Task: estimate the rev-vdW-DF2 result for the transition state for diffusion of F into the Si-terminated PtSi(011) surface (axes b < a < c, 1.3 F atoms/nm², between its most stable site up to 2.37 Å deep and that 2.37 to 4.73 Å deep).
Answer: vibrational frequency of F in the fixed host (lower of two modes across the path) 172 cm⁻¹ and vibrational frequency of F in the fixed host (higher of two modes across the path) 575 cm⁻¹